Simulation summary

| Compound | Space group | Case | Theory | Remark | Result |
|---|---|---|---|---|---|
| BiSbTe3 | P2/m | W_{Bi}, alloy with ordered site occupancies | r²SCAN+rVV10 with HSE06 band edges | a charge may not be stable; a further charge may be stable; this method missed its lab check | upper limit of the stable charge-state range 3 e; lower end of the stable charge-state range 0.00 e |
| zinc-blende gallium(III) antimonide | - | Co_{i} | r²SCAN+rVV10 with HSE06 band edges | a lower state may be missing; a further charge may be stable | upper limit of the stable charge-state range 1 e; lower end of the stable charge-state range 0.00 e |
| InAl3P4 | P-43m | Rh_{In}, alloy with ordered site occupancies | r²SCAN with HSE06 band edges | - | upper limit of the stable charge-state range 2 e |
| InAl3As4 | P-43m | Ir_{In}, alloy with ordered site occupancies | r²SCAN with HSE06 band edges | - | upper limit of the stable charge-state range 2 e; lower end of the stable charge-state range -1 e |
| InAlP2 | P-4m2 | N_{P} | HSE06 hybrid DFT | a charge may not be stable | upper limit of the stable charge-state range 0.00 e; lower end of the stable charge-state range -1 e |
| Mg3CdTe4 | P-43m | Ta_{Cd}, alloy with ordered site occupancies | r²SCAN+rVV10 with HSE06 band edges | a charge may not be stable | upper limit of the stable charge-state range 3 e |
| MgZnO2 | Pmc2_1 | Ba_{Mg}, alloy with ordered site occupancies | r²SCAN with HSE06 band edges | - | upper limit of the stable charge-state range 1 e; lower end of the stable charge-state range 0.00 e |
| GaAlSb2 | P-4m2 | vanadium at the Al position, alloy with ordered site occupancies | r²SCAN+rVV10 with HSE06 band edges | a charge may not be stable; a further charge may be stable; this method missed its lab check | upper limit of the stable charge-state range 0.00 e; lower end of the stable charge-state range -1 e |
| MgZnSe2 | P-4m2 | N_{Se}, alloy with ordered site occupancies | r²SCAN+rVV10 with HSE06 band edges | a further charge may be stable; this method missed its lab check | upper limit of the stable charge-state range 0.00 e; lower end of the stable charge-state range -1 e |
| GaAl3P4 | P-43m | Ag_{Al}, alloy with ordered site occupancies | HSE06 hybrid DFT | - | upper limit of the stable charge-state range 1 e; lower end of the stable charge-state range -2 e |
| tetragonal perovskite barium titanium oxide | - | Ag_{Ti} | HSE06 hybrid DFT | the perfect host is probably unstable at 0 K | upper limit of the stable charge-state range 1 e; lower end of the stable charge-state range -3 e |
| magnesium aluminum oxide spinel | - | Ta_{i} | HSE06 hybrid DFT | a lower state may be missing; this method missed its lab check | upper limit of the stable charge-state range 5 e |